DFT results

Crystal; Symmetry; System; Method; Remark; Result
4H-SiC; P6_3mc; Co substitutional on Si, 4H polytype, charge 0, spin 1/2, on the hexagonal site of Si, about Cs symmetry, nucleus: Co with 4 C at 1.92 to 1.96 Å, part of the defect and with the most spin; DFT-HSE06; "transition-metal guests' couplings missed their lab check; may be spin-contaminated; the orbital term is left out, and may be large"; "one-third of the trace of the ⁵⁹Co hyperfine tensor -68.4 MHz; axial part (A∥ − A_iso)/2 of the ⁵⁹Co hyperfine coupling 119 MHz"
w-GaN:Sc with Sc at 41.7% of cation sites; -; (0001) film, +1% biaxial strain, one Ga28Sc20N48 SQS; r2SCAN+rVV10; -; "Bader charge of Ga (average) 1.63 e; Bader charge of Sc (average) 1.89 e; Bader charge of N (average) -1.74 e"
ZnInGaO4; R3m; Er substitutional on In, ordered approximant, 1×10²⁶ neutral defects/m³; PBEsol (partly with r2SCAN force constants) + T-matrix and Boltzmann transport; "the same calculation in r2SCAN missed its lab check; the real, disordered material conducts heat much less well"; "mean rate of pure mass-difference scattering of phonons by defects at 0.5 THz 0.0036 ns⁻¹; mean rate of pure mass-difference scattering of phonons by defects at 1 THz 0.061 ns⁻¹; mean rate of pure mass-difference scattering of phonons by defects at 1.5 THz 0.43 ns⁻¹; mean rate of pure mass-difference scattering of phonons by defects at 2 THz 3.6 ns⁻¹; mean rate of pure mass-difference scattering of phonons by defects at 3 THz 9.6 ns⁻¹; mean rate of pure mass-difference scattering of phonons by defects at 4 THz 16 ns⁻¹"
zinc blende Al0.67Sc0.33N with Y on 12.5% of the cation sites; -; stress-free, one quasi-random Al26Sc16Y6N48 cell; DFT-PBEsol; not checked against measurements; a-axis lattice parameter 4.635 Å
ScRuSi; Pnma; -; DFT-HSE06; not checked against measurements; "Sharvin conductance per unit area through the (001) plane 0.532 ×10¹⁵ S/m²; Sharvin conductance per unit area through the (100) plane 0.374 ×10¹⁵ S/m²; Sharvin conductance per unit area through the (010) plane 0.639 ×10¹⁵ S/m²; Sharvin conductance per unit area through the (110) plane 0.579 ×10¹⁵ S/m²; Sharvin conductance per unit area through the (101) plane 0.468 ×10¹⁵ S/m²; Sharvin conductance per unit area through the (011) plane 0.641 ×10¹⁵ S/m²"
CH3N(C)CH(ads) → CH3NC(ads) + CH(ads) on Co(0001); -; -; r2SCAN+rVV10//rev-vdW-DF2; not checked against measurements; surface reaction energy ΔE, each adsorbate in its own cell -0.38 eV
gas-phase dissociative ionization e⁻ + C5Me5 → C9H12 (SMILES CC1=C(C)C(C)=C(C)[C]1) + CH3⁺ + 2 e⁻; -; parent molecule: pentamethylcyclopentadienyl radical; PBE0-D3(BJ)//ωB97X-D3(BJ); not checked against measurements; thermodynamic threshold (T = 0 K) 14.44 eV
thermal ALD of iridium films on Ir(111) from the β-diketonate precursor Ir(acac)(CO)2 with SiH(CH3)3 as the second reactant; -; doses: 10 Pa for 2 s then 100 Pa for 10 s, with 5 s purges, acac: acetylacetonate; a mean-field microkinetic model on rev-vdW-DF2 (worse than guessing on published processes); "this model missed its lab check; the model has no sink for the precursor's carbon, so any that stays limits growth; by-products leave only because the model's crowding weakens their binding; unlimited, CVD-like growth from an endless supply of gas, with solid C favoured"; "net Ir gain per ALD cycle at a substrate temperature of 300 °C 0.62 atoms/nm²; net Ir gain per ALD cycle at a substrate temperature of 400 °C 8.8 atoms/nm²"
bare TiN(100); -; "reaction [C5H4N]* + MoCl5 → Cl* + [C5H4N]MoCl4* at a full inhibitor layer of pyridine (bound by pyridine → C5H4N* + ½ H2; 4.5 per nm²), 1.78 nm² cell"; optB88-vdW//r2SCAN+rVV10; "not checked against measurements; a structure isn't fully relaxed; from a constrained structure, not a true saddle"; apparent barrier (transition state vs. separated reactants) 1.66 eV
hydroxylated wurtzite ZnO(0001), with 5.6 bridging OH per nm²; -; "C atom (in C2H6Al; bonded to 3 H and Al; C-Al 2.00 Å) of reacted AlMe2Cl (split into C2H6Al (on O) and Cl (on Zn)), coverage 0.92 per nm²"; PBEsol ΔSCF on r2SCAN+rVV10 geometries; "its lab check passed, but had no case like this; the slab has an unscreened polarization field; the slab's own field lowers the top's lines by roughly 0.2 eV against the substrate's; other products may be lower"; C 1s core-level binding energy (CLBE, from the surface's pre-adsorption vacuum level, aligned to one measured peak) 286.66 eV
rhombohedral HfO2 (111) slab model (space group R3, No. 146, 5 cation layers, no substrate); -; indexed on a 5.1 × 5.1 × 5.1 Å cell, at -1.5% biaxial strain, bare, faces named by its polarization as cut; r2SCAN+rVV10; "not checked against measurements; the film left that phase as it relaxed, and what it became depends on the search"; "interplanar spacing of cation planes 1 and 2, indexed from the surface the polarization points toward 2.949 Å; interplanar spacing of cation planes 2 and 3, indexed from the surface the polarization points toward 3.014 Å; interplanar spacing of cation planes 3 and 4, indexed from the surface the polarization points toward 3.013 Å; interplanar spacing of cation planes 4 and 5, indexed from the surface the polarization points toward 2.948 Å"
the reaction CCO* → C2* + O* on W(110); -; -; rev-vdW-DF2; this method missed its lab check; transition-state energy relative to the adsorbed reactant 0.60 eV
P21/c ZrO2 with 6.25% of the cations replaced by La, charge-balanced by O vacancies at 1.56% site concentration; -; epitaxially strained to the (001) plane of the polar phase at +1% biaxial strain, in its own lowest-energy orientation, single Zr30La2O63 SQS; r2SCAN+rVV10; not checked against measurements; "shortest cell edge in the pseudocubic setting 5.137 Å; intermediate pseudocubic lattice constant 5.255 Å; pseudocubic long-axis length 5.353 Å"
Al3Ta; I4/mmm; stoichiometric composition, Strukturbericht D0_22; RPBE + transition-state theory with r2SCAN vibrations; "the same calculation in r2SCAN missed its lab check on diffusion in compounds; a lower path may exist"; "Ea of the formula-unit net-transport diffusivity (not tracer) at 300 °C, ∥ c 3.94 eV; log10[Df.u. (cm² s⁻¹)] for net mass transport, not tracer diffusion, at 100 °C, ∥ c -52.6; log10[Df.u. (cm² s⁻¹)] for net mass transport, not tracer diffusion, at 300 °C, ∥ c -34.0; log10[Df.u. (cm² s⁻¹)] for net mass transport, not tracer diffusion, at 400 °C, ∥ c -28.9"
Si; -; Ta at a substitutional site, using elemental reference phases for the atomic chemical potentials; rev-vdW-DF2 with HSE06 band edges; not checked against measurements; "defect formation energy at mid-gap 3.64 eV; equilibrium charge state for a mid-gap Fermi level 0.00 e"
GaAs; F-43m; Cu_Ga at the Ga core of the 90° Shockley partial dislocation, Burgers vector 1/6⟨112⟩, line along ⟨110⟩, glide plane (111), core structure: glide set, with the double-period reconstruction, one defect per 16.0 Å of line; HSE06 on r2SCAN geometries; not checked against measurements; "most stable charge state at the dislocation core with the Fermi level at mid-gap 0.00 e; thermodynamically stable defect charge state in bulk, midgap Fermi level -2 e; (+2/0) transition level above the bulk valence band maximum for the defect at the dislocation core 0.60 eV; Fermi level above the bulk VBM at which the defect in the bulk changes between charge states 0 and -1 0.12 eV; Fermi level above the bulk VBM at which the defect in the bulk changes between charge states -1 and -2 0.49 eV"
LiNi2Si; Fm-3m; -; DFT-PBEsol; not checked against measurements; squared Drude plasma energy 48.4 eV²
Cu(111) (clean surface); -; "S atom (in F3S, which has no bond to the surface; bonded to 3 F) of reacted SF6 (split into F3S (with no bond to the surface) and 3 × F (on Cu)), θ = 1.14 nm⁻²"; r2SCAN on r2SCAN+rVV10 geometries; other products may be lower; ground-state Bader charge of S 2.64 e
aqueous In–N oxidation reaction between H2O2 and the In(OH)2(H2O)–NH2 molecular cluster model of InN; -; multistep oxidation in 1 M etchant with 3 extra explicit solvent waters; PBE0-D3(BJ)/SMD//B3LYP-D4; "this method missed its lab check; the metal has fewer neighbors than in many solids, so may react far more easily than its film; the metal may hold too few waters; ωB97M-V's barriers on metals are below measured ones"; "ΔG‡(25 °C, largest rise from reactants or any earlier minimum) 141.2 kJ/mol; log10 of the Eyring rate constant per bond (s⁻¹) at 25 °C and 1 M etchant -11.9"
splitting of chemisorbed CH2OH into adsorbed CHOH and a hydrogen adatom on Si-terminated TaSi2(10-12); -; -; optB88-vdW//rev-vdW-DF2; the same calculation in rev-vdW-DF2 missed its lab check; transition-state energy relative to the adsorbed reactant 1.20 eV
reaction HF* → F* + H* on Mo/Si-terminated tetragonal MoSi2(110); -; -; rev-vdW-DF2; this method missed its lab check; "transition-state energy relative to the adsorbed reactant 0.37 eV; transition-state energy relative to the gas-phase reactant 0.01 eV"
wurtzite Al0.75Sc0.25N:Hf with 12.5% cation-site substitution and 4.17% of cation sites vacant for charge compensation; -; zero external stress, random alloy modelled by one Al28Sc12Hf6N48 SQS; r2SCAN+rVV10; not checked against measurements; "a-axis lattice parameter 3.331 Å; unit-cell dimension along the c axis 4.833 Å"
isolated neutral Rh–Cd diatomic system; -; best candidate found for the electronic ground state; scalar-relativistic r2SCAN; -; "energy of the HOMO with the atoms 0.8 Å apart -5.83 eV; energy of the HOMO with the atoms 0.9 Å apart -5.94 eV; energy of the HOMO with the atoms 1 Å apart -5.60 eV; energy of the HOMO with the atoms 1.1 Å apart -5.30 eV; energy of the HOMO with the atoms 1.2 Å apart -4.68 eV; energy of the HOMO with the atoms 1.3 Å apart -4.32 eV"
the aqueous cleavage of the Si-N bond of Si(NH2)3-N(CH3)SiH3 (a cluster model of SiCN) by water (helped by H3PO4); -; 3 further explicit waters, etchant at 1 mol/L, associative path; PBE0-D3(BJ)/SMD//B3LYP-D4; this method missed its lab check; "ΔG(separated reactants → reactant complex) at 25 °C -34.0 kJ/mol; Gibbs free energy of the first intermediate (adduct) relative to the separated reactants at 25 °C -34.3 kJ/mol; Gibbs energy ΔG at 25 °C of transition state 2 (2 hydrogen transfers) referenced to infinitely separated reactants -27.5 kJ/mol; relative Gibbs energy of the adduct INT2 (25 °C, separated reactants as zero) -74.5 kJ/mol; Gibbs free energy of TS3 (2 H transfers) relative to the separated reactants at 25 °C -42.2 kJ/mol; Gibbs free energy of the third intermediate (adduct) relative to the separated reactants at 25 °C -44.3 kJ/mol"